According to PBEsol, SrTi$_3$O$_6$ [P4/mmm, no. 123] (remark: doubtful) has a maximum local spin moment of 1.060 μB. According to HSE06@PBE, an atomically thin sheet of Pt$_4$SeS$_7$ (biaxially strained in plane by +2%) (remark: doubtful) has an E$_{vac}$ − E$_{VBM}$ of 6.83 eV.